r2SCAN ΔSCF on r2SCAN+rVV10 geometries predicts that a surface Co atom (bonded to 9 Co, and to Br and Hf of the adsorbate; 0.1 Å above the adsorbate-free surface's top heavy atom; one of 2 alike) beside intact adsorbed HfBr4 on adsorbate-free Co (0001) facet (coverage = 1.19/nm2) (remark: its lab check passed, but had no case like this; about the mean of a spin-split line) has a Co 2p3/2 binding energy shift relative to the substrate peak of -0.11 eV, a ΔBE_initial(Co 2p3/2) vs. substrate peak of -0.13 eV and a final-state term of ΔE_B(Co 2p3/2) relative to the substrate peak of 0.02 eV.